Calculated properties

Task: estimate the HSE06 result for rock-salt YSe in Fm-3m (+1.6% uniaxial strain along [001], other dimensions held).
Answer: density of states N(E) averaged over approximately EF ± 0.2 eV 0.454 states/eV per atom, avg. Fermi velocity vF 9.178 10⁵ m/s, E_strain 3.455 meV atom⁻¹ and uniaxial tensile stress (negative in compression) 2.924 GPa

Task: estimate the HSE06 result for Au2NaCs3Sb2 in Pm, no. 6.
Answer: electron band mass 0.43 m_0

Task: estimate the TASK result for C6H12O6Re2S2 in P-1, no. 2 (at 2 GPa) (remark: doubtful).
Answer: hole effective mass (harmonic mean over directions) 3.729 m_0

Q: What does PET-OMAD-S (machine-learned potential) give for IrTi2WO8 in Cmm2, no. 35 (-1.5% uniaxial strain along [001])?
A: The atomic volume is 10.6 Å3/atom.

Q: What does B1WC give for VCdF6 in Fm-3m, no. 225 (spins alternating (111) planes) (remark: doubtful: it includes the strain energy of another functional's geometry)?
A: The total energy referenced to the ferromagnetically initialised calculation is 29.07 meV per V atom.

Q: What does PBEsol give for NiTaB in Cmcm, no. 63 (at 2 GPa)?
A: The atomic volume is 10.8 Å3/atom.

Q: What does HSE06 give for Al3CuAs2Te2 in P-4m2, no. 115?
A: The atomic volume is 25.1 Å3/atom.

Q: What does PBEsol give for Co3Rh in P-6m2, no. 187?
A: The calculated density is 10.09 g/cm³, the average nearest-neighbor distance ⟨dNN⟩ is 2.471 Å, the cell parameter a is 2.561 Å, the lattice constant c is 8.108 Å and the average of the 12 shortest interatomic distances from the Rh site is 2.570 Å.

Q: What does PBEsol give for InRbP in C2/m, no. 12?
A: The formation energy per atom is -0.38 eV atom⁻¹.

Task: estimate the PET-OMat-S (machine-learned potential) result for In4SbAs3Si4S4 in R3m, no. 160.
Answer: atomic volume 25.8 Å3/atom

Q: What does GLLB-SC give for Bi2Sr5OTe in P4/mmm, no. 123?
A: The electron band mass is 0.27 m_0.

Q: What does HSE06 give for Bi2In6Ti15As in Fmmm, no. 69?
A: The formation energy per atom is -0.26 eV atom⁻¹.

Q: What does N12 give for ZnAgZr in P-62m, no. 189?
A: The formation energy per atom is -0.07 eV atom⁻¹.

Q: What does SCAN give for K3SbO4 in P-43n, no. 218 (-3% biaxial strain in the (001) plane)?
A: The theoretical energy gap is 3.26 eV.

Task: estimate the PBEsol result for dimagnesium titanate in Imma, no. 74 (-2.4% biaxial strain in the (010) plane).
Answer: electron band mass 1.70 m_0

Task: estimate the r²SCAN-L result for AsO2 in Pmna (at 1.5 GPa).
Answer: density of states N(E) averaged over approximately EF ± 0.4 eV 0.023 states/eV per atom